Calculated properties

Within SOGGA11, a neutral Sn monovacancy (V_Sn) (site 3 of 5) in rhombohedral Ni₅ScSn₅Zr₄ in #160 (45-atom supercell, referenced to the pure elements) (remark: doubtful: it includes the strain energy of another functional's geometry) is found to have a ΔEf of 4.37 eV.

Within vdW-DF-cx, a neutral N monovacancy (V_N) (next to 1 Al, 3 In and 2 Sc) in monoclinic AlInN₃Sc in #10 (48-atom supercell, referenced to the pure elements) (remark: doubtful: it includes the strain energy of another functional's geometry) is found to have a ΔEf of 2.59 eV.

Within PET-OMat-S (machine-learned potential), neutral antisite Ti on the Mo sublattice (Ti_Mo) (site 1 of 3) in trigonal C₂Mo₃N₂Ti in #156 (32-atom supercell, referenced to the pure elements) is found to have a ΔEf of -1.13 eV.

Within SevenNet-0 (machine-learned potential), a neutral Co monovacancy (V_Co) in trigonal Co₂La₉Sn₃ in #164 (28-atom supercell, referenced to the pure elements) is found to have a ΔEf of 0.30 eV.

Within PET-OMat-S (machine-learned potential), a neutral Nb vacancy in TiNb2Sb in P42/mmc (32-atom cell, from the pure elements) is found to have a ΔEf of 1.66 eV.

A neutral K monovacancy (V_K) in tetragonal Cl₃KMg in #127 (40-atom supercell, referenced to the pure elements) was studied in MACE-MPA-0+D3(BJ) (machine-learned potential), where its ΔEf equals 4.32 eV.

A neutral Pt monovacancy (V_Pt) in tetragonal Pt₂RhSc in #123 (32-atom supercell, referenced to the pure elements) was studied in WC (remark: doubtful: it includes the strain energy of another functional's geometry), where its ΔEf equals 2.79 eV.

A neutral Ti monovacancy (V_Ti) (site 2 of 4) in tetragonal NbTi₉Zn₂ in #123 (24-atom supercell, referenced to the pure elements) was studied in PET-MAD-S 1.6 (machine-learned potential), where its ΔEf equals 1.77 eV.

Within PBEsol, neutral antisite Sn on the Mg sublattice (Sn_Mg) (14-fold site) in tetragonal BaMg₆Sn₂ in #123 (36-atom supercell, referenced to the pure elements) is found to have a ΔEf of -0.40 eV.

Within MACE-MPA-0 (machine-learned potential), neutral antisite Ge on the Ga sublattice (Ge_Ga) in trigonal Ca₃Ga₃GePd₂ in #157 (27-atom supercell, referenced to the pure elements) is found to have a ΔEf of 0.16 eV.

Within PBEsol+D3, neutral antisite Al on the In sublattice (Al_In) (next to 2 As and 2 P) in orthorhombic Al₃As₄In₃P₂ in #21 (24-atom supercell, referenced to the pure elements) (remark: doubtful: it includes the strain energy of another functional's geometry) is found to have a ΔEf of -0.45 eV.

Within rev-vdW-DF2, neutral antisite Sn on the W sublattice (Sn_W) (next to 1 S and 5 Se) in monoclinic S₄Se₄SnW₃ in #6 (24-atom supercell, referenced to the pure elements) (remark: doubtful: it includes the strain energy of another functional's geometry) is found to have a ΔEf of 4.17 eV.